{"formula": "Sn₂Ag₃CuS₄Se₂", "sg": "P1", "xc": "PBE0", "remark": "doubtful: it includes the strain energy of another functional's geometry", "mixing energy relative to Ag₂SnS₂Se and Cu₂SnS₂Se in the Cmc21 structure [meV atom⁻¹]": 4.294}